First-principles data

formula  symmetry  theory  long-wavelength index of refraction  ε_inf  refractive index at 589 nm  optical anisotropy Δn in the long-wavelength limit  birefringence Δn at 589 nm  Abbe coefficient
orthorhombic Ho(CO₃)(OH)  P2₁2₁2₁  r²SCAN shifted to the HSE06 gap  1.73  3.00  1.75  0.061  0.064  66